Calculated properties

Within rigid-ion Morse (force field), Ba2SrTi3O9 in P3m1 (remark: doubtful) is found to have a lowest optical phonon at the zone centre (negative if imaginary) of 119.5 cm⁻¹.

Within DFT-LDA, WVS4 in P-6m2 is found to have a density of states within about 0.2 eV of the Fermi level of 0.499 states/eV per atom and a largest spin moment on one atom of 0.000 μB.

Within GGA-PBEsol, ordered Sr₀.₅Ca₀.₅TiO₃ in I4̄2m is found to have an energy of formation of -3.27 eV/atom.

HfPtSi in F-43m was studied in GGA-PBE, where its mean electron mass equals 1.05 m_e.